First-principles data

Q: What does r2SCAN ΔSCF on r2SCAN+rVV10 geometries give for a surface Cu atom (bonded to 8 Cu, and to N of the adsorbate; level with the adsorbate-free surface's top heavy atom; one of 4 alike) beside reacted NF3 (split into FN (on Cu) and 2 × F (on Cu)) on bare Cu(100) (coverage 0.99 per nm²) (remark: its lab check passed, but had no case like this; other products may be lower)?
A: The core-level Cu 2p3/2 binding energy (from the Fermi level, calibrated to one measured line) is 932.49 eV, the core-level Cu 2p3/2 binding-energy shift (relative to the substrate's own line) is -0.31 eV, the initial-state part of the Cu 2p3/2 shift (relative to the substrate's own line) is -0.36 eV and the final-state (screening) part of the Cu 2p3/2 shift (relative to the substrate's own line) is 0.05 eV.